Computed values

With GW (G0W0@PBEsol), we obtain for ordered Sc0.5Al0.5N in P3m1, no. 156 (P = 12 GPa) a calculated band gap of 4.52 eV.
Calculations on YAlN2 in C2/m with HSE06@PBE yield a calculated band gap of 3.07 eV.
Calculations on TaVFe2 in P4/mmm with PBEsol yield a calculated band gap of 0.00 eV.
With GLLB-SC, we obtain for ordered Sn0.5Si0.5C in R3m, no. 160 (+2.4% (0001) biaxial strain, out-of-plane dimension fixed) a calculated band gap of 2.10 eV.